Calculated properties

* CsKAg2ZrS4 [P2], biaxial ε_∥ = +1.2%, (010) plane: PBEsol (remark: without LO-TO splitting) top zone-centre optical mode 371 cm⁻¹
* Cs5RbAu2Br4 [C2]: PBEsol (remark: doubtful) orientationally averaged effective hole mass (harmonic average) 1.275 m0
* Sc3Ru2Pt [P4/mmm]: r²SCAN+rVV10 volume 16.5 Å³ per atom
* K2Li2MgZnTe4 [Cm]: PET-OMat-S+D3(BJ) (machine-learned potential) K_0 25 GPa